DFT results

formula & space group & system & method & remark & result \\
\hline
zinc-blende AlAs & F$\bar{4}$3m & Al-site W (W$_{\mathrm{Al}}$), dopant-favourable growth limit, (Δμ_W, Δμ_Al) = (0, -1.09) eV with respect to the elements & r2SCAN with HSE06 band edges & the defect may not keep this charge in a larger cell; not checked against measurements & energy of formation for net charge -2 with the electron chemical potential at the VBM 7.96 eV \\
Σ57 (227)[1-10] symmetric tilt grain boundary in CsCl-type RuAl & - & - & PBEsol & not checked against measurements & grain boundary energy per unit area 1.841 J/m² \\
gas-phase ligand-exchange reaction SnCl$_{4}$ + Zn(C$_{2}$H$_{5}$)$_{2}$ → Sn(C$_{2}$H$_{5}$)Cl$_{3}$ + Zn(C$_{2}$H$_{5}$)Cl & - & - & CCSD(T)//ωB97X-D3(BJ) & not checked against measurements & enthalpy of reaction at 298 K -104.5 kJ/mol \\
amorphous Si3N4 with 4.3 NH2 and 4.3 NH per nm² & - & TiI4 adsorbed, 1.16 nm² cell & optB88-vdW//r2SCAN+rVV10 & not checked against measurements; one patch of a glass that a learned potential made; the slab has a lower form & adsorption energy for molecular (undissociated) adsorption, negative if favorable -1.33 eV \\
gas-phase dissociative electron attachment e⁻ + MoOCl(OiPr) → MoO(OiPr) + Cl⁻ & - & - & PBE0-D3(BJ)//ωB97X-D3(BJ) & not checked against measurements & thermodynamic threshold energy at 0 K 0.80 eV \\
reaction Rh(cod)* → Rh(cyclo[CCH2CH2CHCHCH2CH2CH])* + H* on Rh(211) & - & cod: 1,5-cyclooctadiene & rev-vdW-DF2 & this method missed its lab check & barrier height from the adsorbed reactant to the transition state 0.23 eV \\
perovskite SrTiO$_{3}$/CaZrO$_{3}$ (111) superlattice & - & 1 and 1 cation planes in turn, stress-free, space group Pc, pseudocubic axes a ≤ b ≤ c & PBEsol on r2SCAN+rVV10 geometries & not checked against measurements & average strontium Born charge along a 2.44 e; mean strontium dynamical effective charge along the b axis 2.50 e; mean strontium Born dynamical charge along c 2.50 e; average calcium Born charge along a 2.43 e; mean calcium dynamical effective charge along the b axis 2.47 e; mean calcium Born dynamical charge along c 2.47 e \\
amorphous oxide with a metal composition of In:Ga:Zn = 1:3:6 & - & Ga atom (bonded to 4 O at 1.80 to 1.92 Å), undefected host, quenched structure no. 3 & LAK on r2SCAN geometries & such values missed their lab check; a learned potential made the glass & ⁷¹Ga NMR quadrupolar coupling parameter C_Q -18.8 MHz \\